Calculated properties

- cubic K2NaCaF6 (space group #225), pressurized to 6 GPa: r2SCAN+D3(BJ) DOS within ~0.2 eV of EF 1.783 states/eV per atom
- tetragonal Sc2IrAg (space group #123): HSEsol+SOC DOS within ~0.2 eV of EF 0.407 states/eV per atom, average vF 5.018 10⁵ m/s
- trigonal Ga2AlN2P (space group #156): DFT (PBEsol) DOS within ~0.2 eV of EF 0.098 states/eV per atom, unscreened plasma energy averaged over polarisation directions 2.245 eV, ωp (basal plane) 2.446 eV, directionally averaged resistivity–mean free path product 50.35 10⁻¹⁶ Ω m², product of resistivity and electron mean free path in the ab plane 43.48 10⁻¹⁶ Ω m², ρ0λ along c 73.63 10⁻¹⁶ Ω m²
- MgZn4 (space group I4/m), on the lattice of MgAl4: HSE06 hybrid DFT DOS within ~0.2 eV of EF 0.290 states/eV per atom
- tetragonal BaMg2Cu2 (space group #139): r2SCAN+SOC DOS within ~0.2 eV of EF 0.523 states/eV per atom
- tetragonal YCu5Te (space group #123): HSE06 hybrid DFT DOS within ~0.2 eV of EF 0.388 states/eV per atom
- tetragonal Ca2PtAuN (space group #123), at the lattice parameters of Ca2NiAuN: r2SCAN+rVV10 DOS within ~0.2 eV of EF 0.285 states/eV per atom
- monoclinic CsRbAuF6 (space group #8): r2SCAN+SOC (remark: doubtful: the average over energy may be far from the value at the Fermi level itself, and can even change the other way) DOS within ~0.2 eV of EF 0.601 states/eV per atom
- monoclinic ZrSiP2 (space group #6): HSE06 hybrid DFT DOS within ~0.2 eV of EF 0.019 states/eV per atom
- tetragonal Hf2V2C3 (space group #139): r2SCAN+SOC DOS within ~0.2 eV of EF 0.691 states/eV per atom
- rhombohedral Ge3C (space group #166), biaxially strained by +2.4% in the (0001) plane, cell otherwise fixed: DFT-LDA DOS within ~0.2 eV of EF 0.062 states/eV per atom, strain-induced change in total energy 12.96 meV per atom, mean in-plane stress (negative in compression) 5.193 GPa
- Hf5Te (space group C2/m): DFT (PBEsol) DOS within ~0.2 eV of EF 0.965 states/eV per atom